According to r2SCANh, AgAuK2S2 (C2/m, No. 12) has a calculated minimum direct band gap of 3.30 eV, a calculated Eg^SOC of 3.26 eV, a density ρ of 4.11 g/cc and a decomposition energy ΔEd (compound minus competing phases) of 36 meV/atom.